First-principles data

Formula; Case; Functional; Remark; Result
bare rutile TiO2(110); ordered monolayer of the phosphonic acid C6H6F9O3P (R-PO(OH)2 → RPO3H* + H*, R = 1H,1H,2H,2H-perfluorohexyl, H* on a surface anion), molecular coverage 2.09 nm⁻², 2 per periodic cell; BEEF-vdW on rev-vdW-DF2 geometries; "not checked against measurements; sensitive to the slab's thickness"; reaction energy per molecule (from the uncoated surface and the gas, negative if favourable) -2.41 eV
bare Ta(110) substrate; ordered monolayer of the sulfonic acid C8H18O3S (R-SO3H → RSO3* + ½ H2, R = octyl), molecular coverage 4.35 nm⁻², 1 per periodic cell; rev-vdW-DF2; not checked against measurements; "reaction energy per molecule (from the uncoated surface and the gas, negative if favourable) -3.07 eV; reaction energy per area (from the uncoated surface and the gas, negative if favourable) -13.3 eV/nm²; work function of the uncoated surface 4.98 eV"